Calculated properties

| compound | case | theory | remark | binding energy of occupied level 1, counted from the highest, with levels of like energy grouped [eV] | binding energy of occupied level 2, counted from the highest, with levels of like energy grouped [eV] | binding energy of occupied level 3, counted from the highest, with levels of like energy grouped [eV] | binding energy of occupied level 4, counted from the highest, with levels of like energy grouped [eV] | binding energy of occupied level 5, counted from the highest, with levels of like energy grouped [eV] | binding energy of occupied level 6, counted from the highest, with levels of like energy grouped [eV] |
|---|---|---|---|---|---|---|---|---|---|
| gaseous TiCl(NH3) | name: amminechlorotitanium | G0W0@ωB97X-D3(BJ)//ωB97X-D3(BJ) | not checked against measurements; a ground state's spin is unsure | 5.9 | 6.2 | 10.0 | 10.6 | 14.1 | 18.8 |
| gaseous PtF4 | name: platinum tetrafluoride | G0W0@ωB97X-D3(BJ)//ωB97X-D3(BJ) | not checked against measurements | 12.5 | 13.1 | 13.4 | 13.6 | 14.2 | 14.2 |
| gaseous WFCl3 | name: trichlorofluorotungsten | G0W0@ωB97X-D3(BJ)//ωB97X-D3(BJ) | not checked against measurements | 8.6 | 11.9 | 12.3 | 12.6 | 13.1 | 13.8 |
| gaseous MoMe6 | name: hexamethylmolybdenum | G0W0@ωB97X-D3(BJ)//ωB97X-D3(BJ) | not checked against measurements | 8.8 | 9.4 | 10.4 | 11.1 | 12.5 | 13.7 |